Computed values

IrAgSn4 (P4/mmm) by optB88-vdW -> volume 24 Å^3/atom
orthorhombic intermetallic V₃Cu₅ (Amm2, No. 38) by PBEsol (remark: doubtful) -> volume 12 Å^3/atom
In3GaS4 (Cmcm) by HSE06 -> mass per unit volume 4.183 g/cc, nearest-neighbor distance averaged over all atoms 2.487 Å, cell parameter a 12.09 Å, unit-cell parameter b 6.331 Å, lattice parameter c 11.25 Å, mean S-site bond distance (CN = 2) 2.389 Å
trigonal KPtO₆I (P312, No. 149), +1.5% biaxial strain in the (11-20) plane, other dimensions held by HSE06 -> computed band-gap energy 3.8 eV
monoclinic ordered Mg₀.₅Cd₀.₂₅Hg₀.₂₅Se (Pm, No. 6), on the lattice of Mg2CdHgTe4 by r2SCAN -> computed band-gap energy 0.9 eV
cubic LiK₂AlCl₆ (lithium potassium aluminum chloride) (Fm3̄m, No. 225) by HSE06 -> E_form -1.9 eV per atom
LuSc2AlO6 (R3) by mBEEF (remark: doubtful: the cell isn't fully relaxed) -> volume 11 Å^3/atom
tetragonal intermetallic Ca₂PtSn (P4/mmm, No. 123) by PBEsol -> E_form -0.8 eV per atom